First-principles data

c-Si, Mo at a substitutional site (MoSi), charge -1, spin 1/2, about D2d symmetry, nucleus: Si with 4 Si at 2.35 to 2.36 Å, 4.51 Å from the atom with the most spin, mean of 8 alike; DD-PBE0 on HSE06 geometries (remark: the isotropic part lacks core polarization); isotropic hyperfine interaction with the ²⁹Si nucleus 1.57 MHz; ²⁹Si anisotropic HFCC A$_{aniso}$ (A∥ = A$_{iso}$ + 2A_aniso) -0.20 MHz
a-InGaZnO$_4$ at a low density of 5.53 g/cm³, Zn atom (bonded to 4 O; 2.88 Å from the defect) at interstitial H (charge +1; as a hydroxyl; nearest metals Ga at 2.4 Å, In at 2.7 Å, Ga at 2.8 Å, Zn at 2.9 Å and Ga at 2.9 Å); HSE06 on r2SCAN geometries (remark: such values missed their lab check; a learned potential made the glass); ⁶⁷Zn quadrupole coupling constant (C_Q) -12.1 MHz
(22-43) twin–matrix interface in MoP (structure type WC); LAK + Landauer transport (remark: the same calculation in r2SCAN missed its lab check on pure metals' clean boundaries); specific resistance (resistance × area) 2.25 fΩ m²; electron reflection coefficient R (mean) 59.8 %; specific Landauer conductance (per unit area) 0.2654 ×10¹⁵ S/m²
reaction Ni(tmeda)Cl2(g) + [Al(CH3)3]2(g) → Ni(s) + 2 Al(CH3)2Cl(g) + tmeda(g) + C2H2(g) + 2 H2(g), tmeda: tetramethylethylenediamine; optB88-vdW//rev-vdW-DF2 (remark: this method missed its lab check, putting depositions too far uphill); ΔE$_{el}$ for the reaction 2.38 eV; Gibbs free energy of reaction at 200 °C and 1 bar partial pressure of each gas -1.15 eV; Gibbs free energy of reaction at 300 °C and 1 bar partial pressure of each gas -1.77 eV; Gibbs free energy of reaction at 400 °C and 1 bar partial pressure of each gas -2.39 eV
Ta(NtBu)(NEt2)3 adsorbed on Ru(0001), with a full layer of H in fcc hollows, coverage 0.63 per nm², intact; r2SCAN+rVV10 (remark: not checked against measurements; at best metastable, as a reacted form is lower in r2SCAN+rVV10); adsorption energy (negative if bound) -1.29 eV
free-standing (010) slab of monoclinic (P21/c) ZrO$_2$ with 6 cation layers, 2 HF adsorbed on each surface per 27 Å² cell; HSE06 on r2SCAN+rVV10 geometries (remark: this method missed its lab check; sensitive to the arrangement of H; the k-mesh can miss a band edge); ionisation energy from the bulk band edge (mean of both faces) 8.38 eV
amorphous In-Ga oxide (In:Ga = 1:1), O atom (bonded to 2 In and 1 Ga; 3.38 Å from the defect) at an O vacancy holding one H (charge -1; as H on metal; the missing O was bonded to 2 In and 1 Ga; nearest metals In at 1.8 Å, In at 2.1 Å, Ga at 2.1 Å, In at 3.7 Å and Ga at 3.7 Å); LAK on r2SCAN geometries (remark: such values missed their lab check; a learned potential made the glass; metals trap two of the electrons, and in HSE06 such forms are almost never as stable as charge +1); C_Q (e²qQ/h) of ¹⁷O 4.27 MHz
the aqueous cleavage of the Si-O bond of Si(OH)3-OB(OH)2 (a cluster model of borosilicate glass) by water, 3 further explicit waters, in pure water, associative path; LC-ωPBE-D3(BJ)/SMD//B3LYP-D4 (remark: this method missed its lab check); free energy of the pre-reaction complex with respect to the isolated reactants at 25 °C 14.5 kJ mol⁻¹; free energy of intermediate 1 (adduct) at 25 °C with respect to the separated reactants 50.1 kJ mol⁻¹; Gibbs free energy of TS2 (2 H transfers) relative to the separated reactants at 25 °C 74.2 kJ mol⁻¹; G$_{rel}$ of intermediate 2 (adduct, 25 °C, reference: reactants at infinite separation) 76.9 kJ mol⁻¹; Gibbs free energy of the product complex relative to the separated reactants at 25 °C 16.2 kJ mol⁻¹
α-cristobalite SiO$_2$(101) surface with 4.9 NH$_2$/nm², band of the N-H stretch of weakly hydrogen-bonded NH bonded to two Si (one mode per cell) at the reacting site after the step N-H* + SiMe3(NMe2) → N-SiMe3* + HNMe2, in-plane cell area of 1.6 nm²; rev-vdW-DF2 (remark: not checked against measurements; one of several forms of this termination; the product may have lower forms); IR band intensity per simulation cell (electric field along the surface normal) 4.6 km/mol
Si-site P at the (101) twin boundary in NiSi (MnP structure type), one impurity atom per 1.01 nm²; GGA-PBEsol (remark: not checked against measurements); lowest segregation energy, referenced to a substitutional site in bulk NiSi (negative values favour segregation) -0.21 eV
amorphous HfO2, reaction Hf-O + CH3OH → Hf-OCH3 + H-O of one molecule with one Hf-O bond, at one 2.2 Å bond picked as typical, with the attacked Hf bonded to 8 O, and the leaving O to 3 Hf at angles of 103° and 144° to the bond; PBE0-D3(BJ) on r2SCAN+rVV10 geometries (remark: the same calculation in r2SCAN+rVV10 missed its lab check on reaction energies; a learned potential made the glass; other bonds change too; the search is unsure in glasses with a metal; the attacked bond doesn't fully break); energy of reaction from the separated gas molecule and glass, negative when energetically favored 3.07 eV
Mo-for-W substitution in amorphous W$_4$N, averaged over sites; r²SCAN (remark: not checked against measurements; a learned potential made the glass); energy of substitution with Mo and W chemical potentials taken from the bulk elements -0.13 eV
supported Ru_5 cluster on NH$_2$- and NH-covered β-Si$_3$N$_4$(10-10) (4.5 and 4.5 per nm², respectively), non-reacted adsorption configuration; rev-vdW-DF2 (remark: the same calculation in r2SCAN+rVV10 missed its lab check; may include a change of the surface itself; an atom lies within the surface; a lower flat form between the capping groups may have been missed; rests on an intact structure that is metastable against reacting with the surface; the flat form isn't level); energy of the heaped or upright form less the flat-lying form -3.90 eV
vacancy of S beside a vacancy of S across the layer in free-standing monolayer 2H-WS2; HSE (remark: such sites, shapes and spins missed their lab check); total magnetic moment (spin only) in charge state 0 0.0 Bohr magnetons; total magnetic moment (spin only) in charge state -1 1 Bohr magnetons
sinoite (Si$_2$N$_2$O), O-on-N antisite defect (ON), charge state 0, total spin 1/2, approximate point group C1; DD-PBE0 on HSE06 geometries (remark: this charge is never the stable one); total spin-up minus spin-down population of the N atoms 0.21 electrons; total spin-up minus spin-down population of the O atoms 0.13 electrons; total spin-up minus spin-down population of the Si atoms 0.66 electrons
a (100) superlattice of anatase TiO2 and SnO2, 1 and 1 cation planes in turn, stress-free, space group Pmma, the ideal anatase cell's axes, single domain at 0 K and fixed strain; GGA-PBEsol (remark: the same calculation in r2SCAN+rVV10 missed its lab check); finite-field dielectric constant along the stacking direction between ±1 MV/cm 66.4; electric-field-induced polarisation along the stacking direction at 1 MV/cm 5.79 μC/cm2; out-of-plane ESD at 1 MV/cm 2.71 J/cm³
reaction MoH2Cp2* + H* → MoHCp2* + H2* on Mo(110); harmonic transition-state theory on optB88-vdW//rev-vdW-DF2 (remark: the same calculation in rev-vdW-DF2 missed its lab check on barriers; only an estimate, as no saddle converged); log10 k$_{fwd}$ (s⁻¹ per site, unit coverages) at 200 °C -1.0; log10 k$_{fwd}$ (s⁻¹ per site, unit coverages) at 300 °C 1.9; log10 k$_{fwd}$ (s⁻¹ per site, unit coverages) at 400 °C 3.9; base-10 logarithm of the per-site reverse rate constant in s⁻¹ at 300 °C and unit coverages -6.7
O vacancy near the interface of orthorhombic Hf$_{0.5}$Zr$_{0.5}$O$_2$(100) on amorphous SiO$_2$, 0.3 Å into the orthorhombic Hf0.5Zr0.5O2 from interface 2, at a site bonded to 1 Hf + 1 Si + 1 Zr; HSE (remark: one site in one model; the defect moves or rebonds away from this site; this method missed its lab check); defect charge transition energy (+2/0) above the valence band edge of orthorhombic Hf$_{0.5}$Zr$_{0.5}$O$_2$ 3.84 eV; transition level below conduction band of orthorhombic Hf0.5Zr0.5O2 (+2/0) 1.73 eV; E$_t$ − E$_v$ (+2/0), a-SiO$_2$ 4.29 eV; energy from the +2/0 transition level up to the amorphous SiO$_2$ CBM 3.18 eV
a-Al$_2$O$_3$ (7.2 OH/nm²), reaction O-H* + Si(nPr)Cl3 → O-Si(nPr)Cl2* + HCl (Si(nPr)Cl3 = trichloro(propyl)silane), A = 1.11 nm² per cell; HSE06-D3(BJ)//r2SCAN+rVV10 (remark: r2SCAN+rVV10 missed its lab check on barriers; includes a surface proton's move; one patch of a glass that a learned potential made; other bonds change too; the slab has a lower form); energy barrier with respect to the adsorbed state 0.18 eV
RuAl (Pm-3m), step along [011] on the Al-ended (100) surface, unreconstructed, one layer high, from the vicinal (3 -1 1) surface with terraces 6.3 Å wide, second lowest-energy edge termination in PBEsol at midway chemical potentials, whose least coordinated atom is Al with 4 neighbours, with 1 more Al atom per period than the crystal and its terraces would have; GGA-PBEsol (remark: such dipoles came out smaller than the few measured ones); electric dipole moment of one repeat length of step (positive for work function change ΔΦ < 0) -0.568 D
H$_3$O⁺-promoted hydrolysis of the Si–N bond of the Si3N4 model cluster Si(NH$_2$)$_3$-NHSiH$_3$ in water, 3 additional explicit H₂O, etchant at 1 mol L⁻¹, associative reaction path; r2SCAN-D4/SMD//B3LYP-D4 (remark: this method missed its lab check; probably overstates the barrier, as another protonated group would leave first; another path, with a much lower barrier, may be taken instead; ωB97M-V's Si-N barriers are far below those from measured etch rates); largest free energy barrier at 25 °C measured from the reactants or any preceding minimum 54.8 kJ mol⁻¹; log10(k$_{Eyring}$/s⁻¹) per bond at 25 °C with 1 mol/L etchant 3.2
InPt$_2$Ca$_2$ (C2/c, #15), r2SCAN-relaxed structure, b < c < a; r²SCAN; resistivity-mean free path product ρλ in the constant-λ approximation (from the orientationally averaged conductivity) 32.2 ×10⁻¹⁶ Ω m²